Calculated properties

DFT (PBE) run on CrCTe (space group Pmn2₁, no. 31), (010)-plane biaxial strain: +2% finished: d_max from C to its first coordination shell = 2.185 Å, perpendicular strain ε⊥ along the (010) normal = -1.584 %
DFT (PBEsol) run on GeSiCSn (space group Pmm2, no. 25), at 1.5 GPa finished: d_max from C to its first coordination shell = 1.895 Å, volumetric strain = -1.510 %